Computed values

Crystal, Symmetry, System, Method, Remark, Result
Mg3AuGa3Ge2, P-62m, -, DFT-LDA, -, average DOS within approximately ±0.2 eV of the Fermi level 0.273 states/eV per atom
O2TeY2, No. 139, under 5 GPa, HSE, -, computed band gap 1.72 eV
Al2SSe2, No. 109, -, PET-OMat-S (machine-learned potential), -, Voigt–Reuss–Hill shear modulus 19.05 GPa; Young's modulus E in the Hill approximation 46.35 GPa; elastic stiffness coefficient c11 70.34 GPa; elastic stiffness coefficient c12 12.29 GPa; elastic stiffness coefficient c13 10.36 GPa; elastic stiffness coefficient c33 44.46 GPa
HfYZr2, No. 123, -, HSE, without LO-TO splitting, highest phonon wavenumber at q = 0 (without LO–TO splitting) 151 cm⁻¹
Co3NiSi8, No. 221, +1.5% isotropic strain within the (110) plane, r²SCAN, -, λ 0.311; mean free path of electrons at room temperature 14.51 nm
AsAuCu2Te4, No. 121, -, HSE, -, computed band gap 0.00 eV
Mg5CdPt4Au2, I4/mmm, at 15 GPa, HSE, -, V/N 14.9 Å^3/atom
CdGa2O4, No. 111, -, DFT-LDA, -, V/N 13.9 Å^3/atom
Au3Mn2, No. 139, -, GGA-PBEsol, not the ground state, average DOS within approximately ±0.2 eV of the Fermi level 0.442 states/eV per atom; near-EF spin polarization -26.59 %; Voigt–Reuss–Hill shear modulus 35.68 GPa; Young's modulus E in the Hill approximation 99.00 GPa; largest atomic spin magnetic moment 3.888 μB; Poisson's ratio (Voigt–Reuss–Hill average) 0.387
BiInO2, No. 12, -, MACE-MPA-0 (machine-learned potential), -, highest zone-center phonon frequency of the computed cell 505.4 cm⁻¹
F8InPt2, No. 12, +3% isotropic strain within the (010) plane, GGA-PBEsol, -, V/N 15.6 Å^3/atom
CsF6KZr, No. 149, -, r²SCAN, -, computed band gap 7.67 eV
S8SnTa2W, No. 156, -, rVV10, -, average DOS within approximately ±0.4 eV of the Fermi level 0.393 states/eV per atom
Br6CaLaNa, No. 143, -, PET-OMat-S (machine-learned potential), -, V/N 28.8 Å^3/atom
BiLiRuTi, No. 216, -, optPBE-vdW, without LO-TO splitting, highest phonon wavenumber at q = 0 (without LO–TO splitting) 362 cm⁻¹
AlOSc2, No. 194, -, GGA-PBEsol, -, V/N 15.3 Å^3/atom
Pd2B, Pnnm, "-3.6% biaxial strain in the (100) plane, other dimensions held", r²SCAN, -, lowest optical phonon frequency at Γ (imaginary shown as negative) 118.3 cm⁻¹
AlIn2N3, No. 164, -, r2SCAN-L, -, V/N 11.2 Å^3/atom
Al3Ru, No. 223, -, r²SCAN, -, incompressibility 158 GPa
Al3As2Sb, No. 157, -, r²SCAN, -, effective mass of electrons 0.15 m₀
GaInNSb, No. 31, -, r²SCAN, -, average DOS within approximately ±0.2 eV of the Fermi level 0.246 states/eV per atom
In4Pt3, No. 166, -, OFR2, -, average DOS within approximately ±0.2 eV of the Fermi level 0.357 states/eV per atom
Ag2In, No. 12, lattice fixed to that of Mg2In, GGA-PBEsol, -, computed band gap 0.00 eV
NbTa5Te6, No. 189, -, GGA-PBEsol, -, longitudinal acoustic velocity (polycrystalline average) 4.404 km s⁻¹; transverse sound velocity vt of the polycrystalline aggregate 2.355 km s⁻¹; elastic Debye temperature θD 284.4 K
Pb3S4Sr, No. 221, -, GGA-PBEsol, -, longitudinal acoustic velocity (polycrystalline average) 3.872 km s⁻¹; transverse sound velocity vt of the polycrystalline aggregate 2.165 km s⁻¹; elastic Debye temperature θD 242.4 K
wurtzite MgSe, No. 186, -, HSE, doubtful: it includes the strain energy of another functional's geometry, E − EZB -5.92 meV/atom
AsIn3P2, No. 12, -, GGA-PBEsol, -, reciprocal of the direction-averaged inverse hole effective mass 0.079 m₀; Voigt–Reuss–Hill shear modulus 28.97 GPa; Young's modulus E in the Hill approximation 74.20 GPa; Poisson's ratio (Voigt–Reuss–Hill average) 0.281; estimated Vickers hardness (empirical correlation) 4.375 GPa
ReS4W, No. 187, -, HSE06+D3(BJ), "doubtful: the run may have ended in a false, metastable or unconverged electronic or spin state; without LO-TO splitting", highest phonon wavenumber at q = 0 (without LO–TO splitting) 459 cm⁻¹
VTaCB, P-6m2, -, r²SCAN, -, average DOS within approximately ±0.2 eV of the Fermi level 0.320 states/eV per atom; mean Fermi speed 4.515 10⁵ m/s; unscreened plasma energy averaged over polarisation directions 3.927 eV; Drude plasma frequency for light polarized in the basal plane 3.113 eV; c-axis Drude plasma frequency 5.185 eV; direction-averaged resistivity scaling figure of merit (ρ0λ) 16.04 10⁻¹⁶ Ω m²
Fe2Pt3Ni, C2/m, -, r2SCAN+rVV10, -, ΔHf -0.30 eV per atom
AcInSe2, No. 166, -, GGA-PBEsol, -, elastic stiffness coefficient c13 28.63 GPa; elastic stiffness coefficient c33 49.21 GPa; elastic stiffness coefficient c44 22.36 GPa; Poisson's ratio (Voigt–Reuss–Hill average) 0.299; longitudinal acoustic velocity (polycrystalline average) 3.062 km s⁻¹; transverse sound velocity vt of the polycrystalline aggregate 1.640 km s⁻¹
Al2Ir6Zn3Zr, No. 71, -, PET-OMat-S (machine-learned potential), -, lowest optical phonon frequency at Γ (imaginary shown as negative) 77.20 cm⁻¹